optB88-vdW//rev-vdW-DF2 gives the reaction CH3O* → HCHO* + H* on Si-terminated hexagonal MoSi2(10-11) (remark: the same calculation in rev-vdW-DF2 missed its lab check; the surface itself rearranges) an activation barrier from the adsorbed reactant of 1.63 eV.
HSE06 on r2SCAN+rVV10 geometries gives halite-type AlN with neodymium replacing 8.33% of the host cations (cell and ions relaxed to zero stress, single Al44Nd4N48 SQS cell) (remark: this method missed its lab check; 4f levels left out) a computed band gap (counting any defect levels) of 3.49 eV.
RPBE gives Al in place of Ni at the NiAl(110) / TaN(0001) (WC-type, Ta-terminated) coincidence interface (interface area per antisite atom 1.51 nm², commensurate at 13:20 surface cells, 16.1° twist, TaN strains 1.5% / -0.6%) (remark: the same calculation in r2SCAN missed its lab check; an idealized interface, with no sites tried inside the TaN; the conductor would break within itself first) a Rice-Wang change in the work of separation per antisite atom (negative if embrittling) (antisite atom on the NiAl fracture surface) of -0.18 eV.
r2SCAN predicts that substitutional Ga on the Si site in β-Si3N4 (q = -1) has a distance from Ga to N (the 4 nearest N) of 1.88 Å and a stretching force constant between Ga and N (the 4 nearest N) of 12.5 eV/Å².
r2SCAN+rVV10//rev-vdW-DF2 gives Ru(CO)4* → Ru(CO)3* + CO* on Ru(0001) precovered with 3.9 H atoms/nm² (periodic surface cell of 1.02 square nanometres) (remark: the same calculation in rev-vdW-DF2 missed its lab check on clean surfaces' barriers; the search may have missed a lower arrangement of the layer; an earlier saddle may be higher; the clean surface's value is doubtful) an energy of the transition state less that on the clean surface, both relative to the gas of 0.16 eV.
scalar-relativistic r2SCAN gives the isolated neutral Ca–Pb diatomic system (best candidate found for the electronic ground state) a highest occupied orbital energy (0.3 Å apart) of -4.77 eV, a highest occupied orbital energy (0.35 Å apart) of -4.58 eV, a highest occupied orbital energy (0.4 Å apart) of -3.30 eV, a highest occupied orbital energy (0.45 Å apart) of -2.95 eV, a highest occupied orbital energy (0.5 Å apart) of -2.99 eV and a highest occupied orbital energy (0.6 Å apart) of -3.33 eV.
DD-PBE0 on HSE06 geometries gives substitutional Sn on the Hf site in baddeleyite-type HfO2 (charge +1, spin 1/2, about C1 symmetry, nucleus: Hf with 7 O at 2.03 to 2.21 Å, 2.17 Å from the atom with the most spin) (remark: the isotropic part lacks core polarization) an isotropic ¹⁷⁷Hf hyperfine coupling a of -16.0 MHz and an axial ¹⁷⁷Hf hyperfine coupling b (A∥ = a + 2b) of -0.66 MHz.
transition-state theory on r2SCAN+rVV10 (no better than guessing on published processes) predicts that the initial uptake of MoCl5 after the inhibitor (dimethylamino)trimethylsilane (100 Pa; a full layer wherever it stays) on clean Mo(110) vs. amorphous SiO2 with 4.1 OH/nm² (precursor supplied at 10 Pa) (remark: this method missed its lab check on sticking probabilities; first steps on ideal surfaces, not a film's selectivity; one patch of a glass that a learned potential made; the slab has a lower form; this approach missed its lab check on selectivity; uptake on Mo(110) may be too high) has a log10 of the uptake rate on Mo(110) over that on SiO2 (250 °C) of 16.2.
ωB97M-V/SMD//B3LYP-D4 with 12 explicit outer waters gives the proton dissociation step [TiO(C2H5NO2)(H2O)4]^2+ <=> [Ti(C2H5NO2)(OH)3(H2O)2]^+ + H^+ in water (ligand, in any protonation state: glycinate) (remark: this method missed its lab check; the method's mean absolute error on like measurements is 1.6 log units) a pKa at 25 °C of 3.2 and a standard Gibbs energy of reaction at 25 °C of 18.3 kJ/mol.
LC-ωPBE-D3(BJ)/SMD//B3LYP-D4 with no outer waters gives the aqueous-phase ligand exchange [Cu(H2O)6]²⁺ + H2NSO3⁻ → [Cu(H2NSO3)(H2O)5]⁺ + H2O (ligand, in any protonation state: sulfamate) (remark: the same calculation in ωB97M-V/SMD missed its lab check; the method's mean absolute error on like measurements is 8.8 log units) a log10 of the binding constant at 25 °C of 4.7.
scalar-relativistic r2SCAN predicts that the isolated neutral Br–Rh diatomic system (lowest electronic state found, unrestricted calculation) has a net number of unpaired spins (1 Å apart) of 0.00, a net number of unpaired spins (1.1 Å apart) of 2, a net number of unpaired spins (1.2 Å apart) of 2, a net number of unpaired spins (1.3 Å apart) of 2, a net number of unpaired spins (1.4 Å apart) of 2 and a net number of unpaired spins (1.5 Å apart) of 2.
r2SCAN+rVV10 predicts that a free-standing (-101) film of 8 cation layers cut from monoclinic (P21/c) ZrO2 (with 1 × (O replaced by NH) on each face per 35 Å² cell) (remark: the same calculation in HSE06 missed its lab check; sensitive to the arrangement of H; the k-mesh can miss a band edge) has an ionisation energy (from the bulk band edge, mean of both faces) of 6.32 eV.
B2GP-PLYP-D3(BJ)//ωB97X-D3(BJ) predicts that the gas-phase ion-pair formation e⁻ + Zr(vinyl)Cl3 → ZrCl3⁻ + C2H3⁺ + e⁻ (remark: not checked against measurements; a ground state's spin is unsure; spin-contaminated) has a thermochemical threshold energy at 0 K of 10.73 eV.
ωB97M-V/SMD//B3LYP-D4 predicts that Si-N acid hydrolysis of Si(OSiH3)2(NH2)-NHSiH3 (SiON cluster model) by H3O⁺(aq) (3 extra explicit H2O, [etchant] = 1 M, associative pathway) (remark: this method missed its lab check) has a Gibbs energy of the reactant complex relative to the separated reactants (25 °C) of 1.3 kJ/mol, a Gibbs energy of the first transition state relative to the separated reactants (Si-O forms, 25 °C) of 23.7 kJ/mol, a Gibbs energy of the first intermediate relative to the separated reactants (adduct, 25 °C) of 2.3 kJ/mol, a Gibbs energy of the second intermediate relative to the separated reactants (adduct, 25 °C) of 15.7 kJ/mol, a Gibbs energy of the third transition state relative to the separated reactants (H transfer, 25 °C) of 18.4 kJ/mol and a Gibbs energy of the third intermediate relative to the separated reactants (adduct, 25 °C) of -25.8 kJ/mol.
LAK on r2SCAN geometries predicts that an O atom (bonded to 1 In, 1 Ga and 2 Zn at 1.90 to 2.21 Å) in amorphous InGaZnO4 (quenched, defect-free, sample ID 7) (remark: such values missed their lab check; a learned potential made the glass) has a quadrupole coupling C_Q of ¹⁷O of 1.71 MHz.
RPBE + harmonic transition-state theory on rescaled r2SCAN geometries and vibrations predicts that an added oxygen atom in amorphous Ru70Ta30 (mean of per-cell values, not corrected for tunneling) (remark: not checked against measurements; a most stable site has a host atom moved to another place, and a lower one may have been missed; for H in metallic glasses such barriers are mostly above the measured ones; a learned potential made the glass; may be off by several orders of magnitude) has a log10 of the diffusivity in m²/s (25 °C) of -36.9, a log10 of the diffusivity in m²/s (100 °C) of -30.8 and a log10 of the diffusivity in m²/s (400 °C) of -20.1.
harmonic transition-state theory on rev-vdW-DF2 gives *BH2F → *BHF + *H over Rh(111) (remark: this method missed its lab check on barriers; the path may rise further; only an estimate, as no saddle converged; further bonds break past the saddle) a log10 of the forward rate constant in s⁻¹ (200 °C) of 12.1, a log10 of the forward rate constant in s⁻¹ (300 °C) of 12.1, a log10 of the forward rate constant in s⁻¹ (400 °C) of 12.1, a log10 of the backward rate constant in s⁻¹ (300 °C, per site at unit coverages) of 2.9 and a log10 of the reaction probability per collision from the gas (300 °C) of -0.8.
CCSD(T)//ωB97X-D3(BJ) predicts that the gas-phase dissociation InH2(NMe2) → InH2 + NMe2 (remark: not checked against measurements) has a bond dissociation energy at 0 K of 2.81 eV.
RPBE on r2SCAN+rVV10 geometries predicts that the W(110)/ZrO2(100)/W(110) heterostructure in short circuit with ZrO2 in the P42/nmc phase (8 cation planes thick, clamped to the polar phase's lattice, pseudocubic indices, fourfold axis in the plane along the polar phase's long axis, bcc W strained to fit the film, abrupt single-domain model) (remark: not checked against measurements) has an energy relative to the same capacitor with a polar film of 66 meV per formula unit and a part of the energy relative to the polar capacitor that comes from the two interfaces and the field of 0.22 J/m².
r2SCAN+rVV10//PBE0-D3(BJ) predicts that the gas-phase reaction Al(N(CH3)2)I2 → Al(N(CH3)2)I + I (remark: not checked against measurements) has a reaction enthalpy at 298 K of 329.0 kJ/mol.
r2SCAN ΔSCF on HSE06 geometries gives an O atom (bonded to 3 Hf at 2.03 to 2.29 Å; 2.2 Å into the amorphous HfO2 from the interface) in a stack of HfO2 on InP(001) with In termination (remark: atoms' shifts narrowly missed their lab check; one small model of the interface) a core-level O 1s binding-energy shift (relative to the mean line inside the amorphous HfO2) of -0.16 eV.
LAK on r2SCAN geometries gives heavily doped Si (Fd-3m) with Al substituting for 1.85% of the host atoms (9.2×10²⁰ cm⁻³) (neutral dopants on a regular lattice, r2SCAN cell of the dopant-free crystal, SOC off) (remark: the same calculation in HSE06 missed its lab check) an optical effective mass (undoped host with as many holes in rigid bands) of 0.387 m_e and a unscreened plasma energy (undoped host with as many holes in rigid bands) of 1.81 eV.
HSE06 predicts that Be,O-codoped wurtzite GaN with 2.08% of the cation sites occupied by Be and 2.08% of the anion sites by O (cell and ions relaxed to zero stress, single Ga47BeN47O SQS cell) (remark: not checked against measurements) has an electromechanical coupling kt² of 1.7 %.
HSE06 on r2SCAN geometries gives an extra Co atom in organosilicate glass (SiCOH) with two methyl groups to three Si (charge +1, mean over cells) (remark: not checked against measurements; the glass is a bond-switching model) a barrier to migrate 10 Å from its lowest site of 0.71 eV.